At the r2SCAN level, the point defect Pt_Ir (site 1 of 3) in Ca2Ir4InGe3 [C222, orthorhombic] (1 in every 12 substituted) shows a N(E) within ~0.4 eV of EF of 0.415 states/eV per atom.
According to HSE06, the neutral point defect v_Te (site 4 of 5) in Mo3VS3Te5 [P1, triclinic] (24-atom host supercell, chemical potentials taken from the elemental phases) (remark: doubtful: it includes the strain energy of another functional's geometry) has a defect formation energy of 1.84 eV.